First-principles data

alpha-vanadium pentoxide
functional: HSE06+BSE
binding energy of the lowest direct exciton: 1.208 eV
energy of the lowest bright exciton: 2.990 eV

monoclinic ordered Cd0.25Hg0.75S0.25Se0.25Te0.5 (Cm, #8)
functional: PET-OMAD-S (machine-learned potential)
volume: 30.6 Å³ per atom

tetragonal ordered AgMg0.5Zn0.5As (P-4m2, #115)
functional: HSE06
formation energy: -0.22 eV per atom

rhombohedral ordered Sn0.5Ge0.5S0.25Se0.75 (R3m, #160)
functional: HSEsol
volume: 23.8 Å³ per atom